Calculated properties

Crystal	Symmetry	Case	Method	Result
NbWTi₂O₈	Cm, monoclinic	-	DFT (PBEsol)	average DOS within approximately ±0.4 eV of the Fermi level 0.235 states/eV per atom
VHfTaC₃	P3̄m1, trigonal	under uniaxial strain of +1.6% in the [0001] direction, other dimensions fixed	rev-vdW-DF2	average DOS within approximately ±0.4 eV of the Fermi level 0.354 states/eV per atom
Hf₃ZrNb₂N₆	P3m1, trigonal	-	DFT (PBEsol)	average DOS within approximately ±0.4 eV of the Fermi level 0.377 states/eV per atom
NiS	Fm3̄m, cubic	-	DFT-LDA	average DOS within approximately ±0.4 eV of the Fermi level 0.648 states/eV per atom; Voigt–Reuss–Hill shear modulus 57.48 GPa; modulus of elasticity (Hill average) 155.0 GPa; C11 244.1 GPa; C12 118.9 GPa; C13 148.4 GPa